Q: What does hybrid DFT (HSE06) give for the (11-20) surface of LiBaAlF6 [P312] (10.3 Å film)?
A: The electron affinity is 1.37 eV.